First-principles data

## A-lanthanum oxide, Hf–vacancy complex (Hf$_{La}$–V$_{La}$), charge -1, spin 1/2, about C1 symmetry, nucleus: La with 7 O at 2.35 to 2.77 Å, 2.5 Å from the atom with the most spin
HSE06 results
remark: this charge is never the stable one; not fully relaxed; the isotropic part lacks core polarization
¹³⁹La Fermi contact hyperfine coupling: 36.9 MHz
lanthanum-139 axial hyperfine parameter b (with A∥ = a + 2b): 16.9 MHz